[r2SCAN] Hf2Ni2Au in P4/mbm, (100) surface, 3.5 Å film: WF = 3.98 eV
[LDA+SOC] double perovskite Ba₂MgUO₆, strontium-for-barium substitution, 1/8 substitution: computed largest energy gap near the Fermi level = 1.798 eV, computed E_gap (HOMO-LUMO) = 1.798 eV